Simulation summary

chalcopyrite ZnGeSb2 in I-42d by r²SCAN with spin-orbit coupling → Eg (r2SCAN+SOC) 0.05 eV